Simulation summary

formula, symmetry, system, method, result
Li2O, #62, "ε_[010] = -1%, uniaxial", DFT-HSE06, calculated direct band gap 7.609 eV
Hf3STe4Se, P1, -, optB88-vdW, density of states within about 0.4 eV of the Fermi energy 0.188 states/eV per atom